Calculated properties

r2SCAN ΔSCF on r2SCAN+rVV10 geometries run on Mo(110)-(2×1) with 0.5 ML of O in threefold hollow sites, N atom (in C2H6N; bonded to 2 C, and to 2 Mo of the surface) of reacted Ta(NMe2)5 (split into C8H24N4Ta (on Mo and O) and C2H6N (on Mo)), coverage 0.89 per nm² (remark: its lab check passed, but had no case like this; other products may be lower) finished: core-level N 1s binding energy (from the Fermi level, calibrated to one measured line) = 398.34 eV
HSE06 ΔSCF on r2SCAN+rVV10 geometries run on SiO2(101) (α-cristobalite, single SiOH: 4.9 nm⁻²), N atom (in C6H16HfN2; bonded to 2 C and Hf; one of 2 alike) of the adsorbed product of the step O-Hf(NEtMe)3* + H → O-Hf(NEtMe)2* + HNEtMe (earlier: Hf(NEtMe)4 binds at O-H and loses NEtMe as HNEtMe), coverage 0.61 per nm² (remark: its lab check passed, but had no case like this; the product may have lower forms) finished: core-level N 1s binding energy (from the vacuum level of the adsorbate-free surface, calibrated to one measured line) = 402.87 eV
PBEsol ΔSCF on r2SCAN+rVV10 geometries run on gaseous pentakis(dimethylamido)tantalum (Ta(NMe2)5), N atom (bonded to 2 C and Ta; N-C 1.45 Å, N-Ta 1.98 Å), isolated molecule (remark: its lab check passed, but lacked some of these elements) finished: core-level N 1s binding energy (from the vacuum level, calibrated to one measured line) = 403.45 eV, core-level N 1s binding-energy shift (relative to N bonded to 3 H in gaseous NH3) = -2.07 eV
r2SCAN ΔSCF on r2SCAN+rVV10 geometries run on non-crystalline Si3N4 functionalized with NH2 at 4.3 groups/nm² and NH at 4.3 groups/nm², surface N atom (bonded to 2 H and Si, and to C of the adsorbate; 1.1 Å below the adsorbate-free surface's top heavy atom) beside reacted benzaldehyde (inserted into a surface Si-N bond), coverage 0.86 per nm² (remark: its lab check passed, but had no case like this; one small patch, and a learned potential made the glass; the surface is metastable, as it has a lower form; other products may be lower) finished: core-level N 1s binding energy (from the vacuum level of the adsorbate-free surface, calibrated to one measured line) = 404.27 eV, core-level N 1s binding-energy shift (relative to the substrate's own line) = 3.25 eV, initial-state part of the N 1s shift (relative to the substrate's own line) = 2.64 eV, final-state (screening) part of the N 1s shift (relative to the substrate's own line) = 0.61 eV
r2SCAN ΔSCF on r2SCAN+rVV10 geometries run on bare Ru(0001), N atom (bonded to N) of intact adsorbed N2, coverage 0.99 per nm² finished: core-level N 1s binding energy (from the Fermi level, calibrated to one measured line) = 398.66 eV
r2SCAN ΔSCF on r2SCAN+rVV10 geometries run on clean W(110), N atom (in C8H23N4Zr; bonded to 2 C and Zr, and to 2 W of the surface) of reacted Zr(NMe2)4 (split into C8H23N4Zr (on W) and H (on W)), coverage 0.88 per nm² (remark: its lab check passed, but had no case like this; other products may be lower) finished: core-level N 1s binding energy (from the Fermi level, calibrated to one measured line) = 399.04 eV
PBEsol ΔSCF on r2SCAN+rVV10 geometries run on pristine RuAl (110) facet, N atom (in C6H18N3Si; bonded to 2 C and Si, and to Ru of the surface) of reacted SiH(NMe2)3 (split into C6H18N3Si (on Ru) and H (on Ru)), coverage 1.00 per nm² (remark: its lab check passed, but had no case like this; other products may be lower) finished: core-level N 1s binding energy (from the Fermi level, calibrated to one measured line) = 398.95 eV
RPBE ΔSCF on r2SCAN+rVV10 geometries run on clean Ir(111), N atom (bonded to 2 C and Si, and to Ir of the surface; one of 2 alike) of intact adsorbed SiMe2(NMe2)2, coverage 0.98 per nm² (remark: its lab check passed, but had no case like this) finished: core-level N 1s binding energy (from the Fermi level, calibrated to one measured line) = 399.61 eV
PBEsol ΔSCF on r2SCAN+rVV10 geometries run on hydroxylated monoclinic HfO2(-111) surface (2.3 terminal OH/nm², 2.3 bridging OH/nm²), N atom (in C12H30HfN3; bonded to 2 C and Hf, and to Hf of the surface; one of 2 alike) of the adsorbed product of the step O-H* + Hf(NEt2)4 → O-Hf(NEt2)3* + HNEt2, coverage 0.76 per nm² (remark: its lab check passed, but had no case like this; the product may have lower forms) finished: core-level N 1s binding energy (from the vacuum level of the adsorbate-free surface, calibrated to one measured line) = 403.00 eV
r2SCAN ΔSCF on r2SCAN+rVV10 geometries run on Si(100)-p(2×2) (clean, buckled dimers), N atom (bonded to 2 C and Al) of intact adsorbed Al(NMe2)3, coverage 0.85 per nm² (remark: its lab check passed, but had no case like this) finished: core-level N 1s binding energy (from the vacuum level of the adsorbate-free surface, calibrated to one measured line) = 403.35 eV
RPBE ΔSCF on r2SCAN+rVV10 geometries run on clean Co(0001), N atom (in C6H6N; bonded to H and C, and to 2 Co of the surface) of the adsorbed product of the step aniline → NHPh* + H* (aniline dissociates at a bond to H), coverage 1.19 per nm² (remark: its lab check passed, but had no case like this; the product may have lower forms) finished: core-level N 1s binding energy (from the Fermi level, calibrated to one measured line) = 398.17 eV
PBEsol ΔSCF on r2SCAN+rVV10 geometries run on gaseous butylamine (BuNH2), N atom (bonded to 2 H and C), isolated molecule finished: core-level N 1s binding energy (from the vacuum level, calibrated to one measured line) = 404.80 eV, core-level N 1s binding-energy shift (relative to N bonded to 3 H in gaseous NH3) = -0.72 eV
r2SCAN ΔSCF on r2SCAN+rVV10 geometries run on hydroxylated (0001) surface of wurtzite ZnO with 5.6 bridging OH groups per nm², N atom (in C6H18HfN3; bonded to 2 C and Hf) of the adsorbed product of the step O-H* + Hf(NMe2)4 → O-Hf(NMe2)3* + HNMe2, coverage 0.92 per nm² (remark: its lab check passed, but had no case like this; the slab has an unscreened polarization field; the slab's own field lowers the top's lines by roughly 0.2 eV against the substrate's; the product may have lower forms) finished: core-level N 1s binding energy (from the vacuum level of the adsorbate-free surface, calibrated to one measured line) = 401.09 eV
r2SCAN ΔSCF on r2SCAN+rVV10 geometries run on (NH2 + H)/GaN(10-10) (one Ga-NH2 bond per top Ga, one N-H bond per top N), surface N atom (bonded to H and Ga, and to Hf of the adsorbate; accepting an H bond from N, donating an H bond to N; level with the adsorbate-free surface's top heavy atom) beside the adsorbed product of the step N-H* + HfCl4 → N-HfCl3* + HCl, coverage 1.01 per nm² (remark: its lab check passed, but had no case like this; the product may have lower forms) finished: core-level N 1s binding energy (from the vacuum level of the adsorbate-free surface, calibrated to one measured line) = 400.85 eV, core-level N 1s binding-energy shift (relative to the substrate's own line) = -0.22 eV, initial-state part of the N 1s shift (relative to the substrate's own line) = -0.85 eV, final-state (screening) part of the N 1s shift (relative to the substrate's own line) = 0.63 eV
RPBE ΔSCF on r2SCAN+rVV10 geometries run on bare TiN(100), N atom (bonded to 2 N, and to Ti of the surface) of intact adsorbed benzotriazole, coverage 0.86 per nm² (remark: its lab check passed, but had no case like this) finished: core-level N 1s binding energy (from the Fermi level, calibrated to one measured line) = 399.65 eV, core-level N 1s binding-energy shift (relative to the substrate's own line) = 2.43 eV
RPBE ΔSCF on r2SCAN+rVV10 geometries run on TiSi2(001) (Strukturbericht C54, clean surface), N atom (in H7NSi3; bonded to 3 Si, and to Ti of the surface) of reacted trisilylamine (split into H8NSi3 (on Si and Ti) and H (on Si and Ti)), coverage 0.64 per nm² (remark: its lab check passed, but had no case like this; the thin slab distorts; the surface is metastable, as it has a lower form; other products may be lower) finished: core-level N 1s binding energy (from the Fermi level, calibrated to one measured line) = 397.71 eV
r2SCAN ΔSCF on r2SCAN+rVV10 geometries run on amorphous Al2O3 with a surface OH density of 7.2 nm⁻², N atom (in C12H33HfN4; bonded to H, 2 C and Hf; donating an H bond to O) of reacted Hf(NEtMe)4 (turned into C12H33HfN4 (with H from the slab, on O)), coverage 0.45 per nm² (remark: its lab check passed, but had no case like this; one small patch, and a learned potential made the glass; the surface is metastable, as it has a lower form; other products may be lower) finished: core-level N 1s binding energy (from the vacuum level of the adsorbate-free surface, calibrated to one measured line) = 404.72 eV
RPBE ΔSCF on r2SCAN+rVV10 geometries run on clean NiSi(010) (Pnma setting, b the shortest axis), N atom (bonded to O, and to Si and Ni of the surface) of intact adsorbed NO, coverage 0.89 per nm² (remark: its lab check passed, but had no case like this; the thin slab distorts; the surface is metastable, as it has a lower form; at best metastable, as a reacted form is lower) finished: core-level N 1s binding energy (from the Fermi level, calibrated to one measured line) = 397.95 eV
HSE06 ΔSCF on r2SCAN+rVV10 geometries run on hydroxylated monoclinic ZrO2(-111), with 4.5 bridging OH per nm², N atom (in C6H18N3O3Zr; bonded to 2 C and Zr) of the adsorbed product of the step O-Zr(NMe2)3* + O3 → O-Zr(NMe2)2(NMeCH2-OOOH)* (earlier: Zr(NMe2)4 binds at O-H and loses NMe2 as HNMe2), coverage 0.75 per nm² (remark: its lab check passed, but had no case like this; the product may have lower forms) finished: core-level N 1s binding energy (from the vacuum level of the adsorbate-free surface, calibrated to one measured line) = 402.39 eV
HSE06 ΔSCF on r2SCAN+rVV10 geometries run on InGaZnO4 (amorphous, bare surface), N atom (bonded to 2 C and In, and to Ga of the surface) of intact adsorbed In(NMe2)3, coverage 0.86 per nm² (remark: its lab check passed, but had no case like this; one small patch, and a learned potential made the glass) finished: core-level N 1s binding energy (from the vacuum level of the adsorbate-free surface, calibrated to one measured line) = 404.28 eV
r2SCAN ΔSCF on r2SCAN+rVV10 geometries run on bare β-Mo2N (001) surface (remark: its lab check passed, but had no case like this) finished: core-level N 1s binding energy (interior line, in the bulk, from the Fermi level, calibrated to one measured line) = 398.02 eV
PBEsol ΔSCF on r2SCAN+rVV10 geometries run on bare cubic TaN(100), distorted, surface N atom (bonded to 4 Ta, and to C of the adsorbate; 0.3 Å above the adsorbate-free surface's top heavy atom) beside intact adsorbed HCOOH, coverage 0.65 per nm² (remark: its lab check passed, but had no case like this; the thin slab distorts; the surface is metastable, as it has a lower form; the slab is probably too thin, so it may be 0.4 eV off; at best metastable, as a reacted form is lower) finished: core-level N 1s binding energy (from the Fermi level, calibrated to one measured line) = 398.53 eV, core-level N 1s binding-energy shift (relative to the substrate's own line) = -0.10 eV
r2SCAN ΔSCF on r2SCAN+rVV10 geometries run on gaseous tert-butylhydrazine (tBuNHNH2), N atom (bonded to H, N and C), isolated molecule finished: core-level N 1s binding energy (from the vacuum level, calibrated to one measured line) = 405.13 eV, core-level N 1s binding-energy shift (relative to N bonded to 3 H in gaseous NH3) = -0.39 eV, initial-state part of the N 1s shift (relative to N bonded to 3 H in gaseous NH3) = 0.77 eV, final-state (screening) part of the N 1s shift (relative to N bonded to 3 H in gaseous NH3) = -1.16 eV
HSE06 ΔSCF on r2SCAN+rVV10 geometries run on gaseous (diethylamino)trimethylsilane (SiMe3(NEt2)), N atom (bonded to 2 C and Si), isolated molecule finished: core-level N 1s binding energy (from the vacuum level, calibrated to one measured line) = 403.44 eV, core-level N 1s binding-energy shift (relative to N bonded to 3 H in gaseous NH3) = -2.08 eV